Simulation summary

| crystal | space group | case | theory | calculated bandgap [eV] | experiment |
|---|---|---|---|---|---|
| hexagonal Y2O3 | P-3m1 | under biaxial strain of -0.5% in the (0001) plane | HSE06@PBE | 5.93 | unstrained Y2O3 (cubic, Ia-3): band gap = 5.6 eV |
| BiSb3Te6 | - | atomically thin sheet, +0.5% equibiaxial in-plane strain | PBEsol+D3(BJ) | 0.67 | - |
| SnSiTe | P4/nmm | +0.8% biaxial strain in the (001) plane | rVV10 | 0.00 | - |
| chalcopyrite CuGaSe2 | I-42d | - | PBE+rVV10L | 0.27 | band gap = 1.68 eV (bulk) |